Simulation summary

r2SCAN+rVV10 gives BiBa6Sb2Br3 (C2/m) a hull distance of 36 meV atom⁻¹, a cohesive energy of 3.92 eV atom⁻¹, a calculated density of 5.02 g/cc and a formation enthalpy with spin-orbit coupling of -1.760 eV atom⁻¹.

r2SCAN+rVV10 predicts that AcNa5Br8 (I-4) has a mean net atomic charge of Na from Bader analysis of 0.88 e, a mean net atomic charge of Ac from Bader analysis of 2.16 e and a mean net atomic charge of Br from Bader analysis of -0.82 e.

r2SCAN meta-GGA gives PdRh5Ti3 (P6_3/mcm) a 400–700 nm absorption cross section per volume of a sphere in water in the small-particle limit of 6.9 μm²/μm³ and a 700–1350 nm absorption cross section per volume of a sphere in water in the small-particle limit of 2.7 μm²/μm³.

r2SCAN meta-GGA gives AlGaAu2La (I-4m2) a lanthanum 5d occupation number per atom of 2.1, a normalized first moment of the occupied La 5d projected density of states about EF of -2.37 eV, a lanthanum 4f occupation number per atom of 0.2, a normalized first moment of the occupied La 4f projected density of states about EF of -1.81 eV, a gold 5d occupation number per atom of 9.5 and a normalized first moment of the occupied Au 5d projected density of states about EF of -5.30 eV.